First-principles data

| Crystal | Space group | Case | Method | Remark | Result |
|---|---|---|---|---|---|
| Au4CoCu3 | Pmmm | - | DFT (PBEsol) | - | lowest q = 0 optical phonon frequency ν_opt (minus sign if imaginary) -32.13 1/cm |
| Ag2SbScSe4 | Cmme | - | PET-MAD-S 1.6 (machine-learned potential) | - | lowest q = 0 optical phonon frequency ν_opt (minus sign if imaginary) -57.89 1/cm |
| C3Ge5 | P-43m | - | GFN1-xTB (tight binding) | - | lowest q = 0 optical phonon frequency ν_opt (minus sign if imaginary) 113.0 1/cm |
| AgPd2Sn | P4/mmm | - | DFT (PBEsol) | - | lowest q = 0 optical phonon frequency ν_opt (minus sign if imaginary) 74.72 1/cm |
| α-cristobalite GeO2 | P4_12_12 | - | hybrid DFT (HSE06) | - | lowest q = 0 optical phonon frequency ν_opt (minus sign if imaginary) 61.66 1/cm |
| AlGa6N2P5 | Cm | - | PET-OMat-S (machine-learned potential) | - | lowest q = 0 optical phonon frequency ν_opt (minus sign if imaginary) 79.75 1/cm |
| AlAuO4Si | I-4 | - | DFT-LDA | - | lowest q = 0 optical phonon frequency ν_opt (minus sign if imaginary) 10.14 1/cm |
| PdW4 | Fmmm | - | MACE-MPA-0 (machine-learned potential) | - | lowest q = 0 optical phonon frequency ν_opt (minus sign if imaginary) -43.57 1/cm |
| HfSeSi | P4/nmm | (100) plane strained biaxially by +2% | PET-OMat-S (machine-learned potential) | - | lowest q = 0 optical phonon frequency ν_opt (minus sign if imaginary) 79.45 1/cm |
| CrGa2 | P6/mmm | - | DFT-LDA | doubtful: it relaxed to a cell whose proportions differ from the given one's by over 8% | lowest q = 0 optical phonon frequency ν_opt (minus sign if imaginary) 48.30 1/cm |
| Ge3MoW4 | I4/mcm | - | PET-MAD-S 1.6 (machine-learned potential) | - | lowest q = 0 optical phonon frequency ν_opt (minus sign if imaginary) 81.78 1/cm |
| CsKMg2BiSb | Aem2 | - | PET-MAD-S 1.6 (machine-learned potential) | - | lowest q = 0 optical phonon frequency ν_opt (minus sign if imaginary) 41.04 1/cm |
| C2InSiTi4 | P-6m2 | - | HSE12s | - | lowest q = 0 optical phonon frequency ν_opt (minus sign if imaginary) 86.27 1/cm |
| Ag2Al4Cu | R3m | - | MACE-MPA-0 (machine-learned potential) | - | lowest q = 0 optical phonon frequency ν_opt (minus sign if imaginary) 43.20 1/cm |
| Co6FePt | Cmmm | - | DFT (r2SCAN) | - | lowest q = 0 optical phonon frequency ν_opt (minus sign if imaginary) 92.14 1/cm |
| KNa4Br5 | Immm | - | DFT (PBEsol) | - | lowest q = 0 optical phonon frequency ν_opt (minus sign if imaginary) 40.61 1/cm; average high-frequency dielectric constant 2.869; static refractive index n(0) averaged over directions 1.694 |